Calculated properties

Q: What does r²SCAN+U+rVV10 shifted to the HSE06 gap give for C6H20CoN2O12 (P-1)?
A: The static refractive index n(0) is 1.59, the high-frequency dielectric constant ε_∞ is 2.54, the real refractive index (589 nm) is 1.61, the long-wavelength birefringence is 0.169, the Δn at 589 nm is 0.179 and the Abbe number V_d is 54.

Task: estimate the r²SCAN+rVV10 result for CeNdGeCl2 (P3m1).
Answer: electron effective mass in the ab plane 0.29 m0 and electron mass parallel to the c-axis 0.77 m0

Q: What does r²SCAN+rVV10 give for C6H7ClO3 (Pnma)?
A: The hole effective mass along the b axis is 3.7 m0.

Q: What does HSE06 give for Sr2SnIrO6 (P21/c)?
A: The computed energy gap is 1.6 eV.

Q: What does r²SCAN+rVV10 give for SnNa4Se4 (P-421c, tetragonal)?
A: The occupation n_5s per Sn atom is 1.2, the centroid of the occupied Sn 5s PDOS (E_VBM = 0) is -7.52 eV, the occupation n_5p per Sn atom is 2.1, the occupation n_4p per Se atom is 4.9 and the centroid of the occupied Se 4p PDOS (E_VBM = 0) is -1.44 eV.

Q: What does r2SCAN give for AlGa2Sc (P4/mmm, tetragonal)?
A: The imaginary part of the interband dielectric function at 0.5 eV is 11, the imaginary part of the interband dielectric function at 0.75 eV is 9.1, the imaginary part of the interband dielectric function at 1 eV is 14, the imaginary part of the interband dielectric function at 1.25 eV is 16, the imaginary part of the interband dielectric function at 1.5 eV is 30 and the imaginary part of the interband dielectric function at 2 eV is 44.

Task: estimate the r²SCAN+rVV10 result for C11H13NO3S (P-1, triclinic).
Answer: EFG tensor eigenvalue V_zz for N -10.7 ×10²¹ V/m², EFG asymmetry parameter η at the N site 0.16, magnitude of e²qQ/h at the N site 5.29 MHz, highest pure quadrupole resonance frequency of nitrogen 4.17 MHz, EFG tensor eigenvalue V_zz for S 4.66 ×10²¹ V/m² and EFG asymmetry parameter η at the S site 0.20

Task: estimate the r2SCAN result for Pd6SrAs4 (P-6m2, hexagonal).
Answer: D(E_F) 0.53 per eV per atom